r²SCAN+rVV10 run on film of TaAs2(20-1) on SrNiF6(10-10) (remark: this method failed a lab check: work of separation) finished: work of separation (WoS) = 1.44 J m-2
r²SCAN+rVV10 with HSE06 band edges run on TiAl3(112)/La2Zr2O7(110) stack (remark: this method failed a lab check: a barrier's change between two metals on one substrate) finished: φ_Bn = 1.70 eV, φ_Bp = 3.85 eV
r²SCAN+rVV10 run on In(101) on top of Sr-ended SrHfO3(010) (orthorhombic perovskite structure) finished: interlayer distance at the interface = 2.73 Å
HSE06 with r²SCAN's spin-orbit shift run on 2D heterostructure WTeS/SnSe finished: calculated energy gap of SnSe = 1.51 eV, calculated energy gap of WTeS = 1.65 eV
r²SCAN+rVV10 run on film of AuSn(10-10) on La2O2S(0001) finished: shortest interatomic distance across the interface = 2.13 Å, interface dipole (ID) = 1.08 eV
r²SCAN+rVV10 run on film of Ag(111) on K3As(0001) (remark: this method failed a lab check: work of separation) finished: work of separation (WoS) = 0.721 J m-2
r²SCAN+rVV10 run on double-layer CuC6N6H4O2 finished: reversible work of separation per unit interface area = 0.269 J m-2, interlayer sliding stiffness = 11.0 GPa/nm, gap between the layers' outermost nuclei = 1.43 Å
r²SCAN+rVV10 run on film of ScPd3(100) on InGaN2(100) [wurtzite (11-20)] finished: shortest interatomic distance across the interface = 2.03 Å, interface dipole (ID) = -0.218 eV
r²SCAN+rVV10 run on film of CaI2(0001) on NaYS2(0001) finished: work of separation (WoS) = 0.200 J m-2, shortest interatomic distance across the interface = 3.33 Å, interface dipole (ID) = 0.206 eV
r²SCAN+rVV10 with HSE06 band edges run on KNdTe2(10-14)/Ba3As14(010) interface (remark: 4f levels left out) finished: valence band lineup (KNdTe2 measured from Ba3As14) = 0.365 eV, conduction band lineup (KNdTe2 measured from Ba3As14) = 0.195 eV
r²SCAN+rVV10 run on film of Zr5Te4(110) on TmTl(110) finished: work of separation (WoS) = 1.35 J m-2, shortest interatomic distance across the interface = 3.05 Å, contact potential = -0.273 eV
a dielectric-dependent hybrid+SOC run on junction between PbSn0.5Ti0.5O3 and LaAl0.5Y0.5O3, coherently strained to (001)-oriented SrTiO3 (remark: this method failed a lab check: barrier for electrons) finished: conduction band lineup (LaAl0.5Y0.5O3 measured from PbSn0.5Ti0.5O3) = 2.58 eV
r²SCAN+rVV10 run on R-3c RhF3(10-14) on F-43m GaAs(110) finished: work of separation (WoS) = 1.97 J m-2, shortest interatomic distance across the interface = 1.92 Å, interface dipole (ID) = 3.38 eV
r²SCAN run on a-Nd0.6Al0.4O1.5/GaN gate stack (remark: a learned potential made the glass) finished: density ρ of the insulating film = 5.48 g/cm^3, high-frequency dielectric constant of the insulator = 3.56
r²SCAN+rVV10 run on I-4 Zr3Te(110) on Pcca BiGaO3(001) (remark: this method failed a lab check: work of separation) finished: work of separation (WoS) = 3.32 J m-2
r²SCAN+rVV10 with HSE06 band edges run on SrTiO3(110)/PdS(110) interface finished: valence band lineup (SrTiO3 measured from PdS) = -2.21 eV, conduction band lineup (SrTiO3 measured from PdS) = 0.244 eV